At the GFN1-xTB (tight binding) level, Si8C7Ge [P3m1] (under 1 GPa pressure) shows a V/N of 12.7 Å³/atom.
At the r²SCAN level, SrCo2Nb2O9 [Cmc21] shows a theoretical band gap on the k-point mesh, which may exceed the true gap (0 if below 0.1 eV) of 0.89 eV.
At the LAK level, β1-Ni3Si shows a ⟨vF⟩ of 1.671 10⁵ m/s.
At the PET-OMAD-S (machine-learned potential) level, Ba2GaPO6 [Pmm2] (remark: without LO-TO splitting) shows a highest phonon wavenumber at q = 0 (without LO–TO splitting) of 943 cm^-1.
According to GGA-PBEsol, AlVC2 [P3m1] has a N(E) within ~0.4 eV of EF of 0.360 states/eV per atom, a DOS spin polarization near EF of 10.28 % and a largest atomic spin magnetic moment of 0.241 μB.
According to PET-OMat-S (machine-learned potential), cubic ReO3 has a softest optical mode frequency at q = 0 (negative if unstable) of 351.5 cm^-1.
According to PET-OMat-S (machine-learned potential), ZrNb4TaN6 [P3m1] has a C44 of 157.8 GPa.
At the revPBE level, PbHgS2 [R3m] shows a theoretical Eg of 0.46 eV.